Calculations on PtPdTe2 (P-3m1, trigonal) (uniaxial ε_[1-100] = +2.4%, ε⊥ = 0) with PET-OMAD-S (machine-learned potential) yield a strain energy Es of 5.323 meV/atom and a uniaxial tensile stress (negative in compression) of 3.381 GPa.
With LDA, we obtain for HfSi5N8 (Pm, monoclinic) a calculated lowest direct band-gap energy E_dir of 3.031 eV.
With SevenNet-0 (machine-learned potential), we obtain for BaGeZr2O6 (Pmm2, orthorhombic) an atomic volume of 15 A^3/atom.
Calculations on Mg3P2 (P-3m1, trigonal) ((0001) biaxial strain, ε = -1%) with PBE0@PBE yield a calculated lowest direct band-gap energy E_dir of 3.405 eV. Experimentally, unstrained Mg3P2 (Ia-3) has a band gap of 1.6 eV (approximate value).